DFT results

Formula & Symmetry & Method & Conduction-band effective mass [m₀] \\
\hline
RbMgIrCl$_6$ & P312, #149 & DFT (LDA) & 3.46 \\